Simulation summary

When the band of the Si-O stretch of OH bonded to Si (mixed with the bend of OH bonded to Si; motion of the slab's own bonds; 8 modes per cell) at the reacting site before the step O-H* + HfCl4 → O-HfCl3* + HCl on α-cristobalite SiO2(101) with 4.9 single silanols per nm² (1.6 nm² cell) is calculated with DFT (PBEsol) (remark: not checked against measurements; rough, from few k-points), the infrared intensity (per cell, summed over both in-plane directions) is 960 km/mol.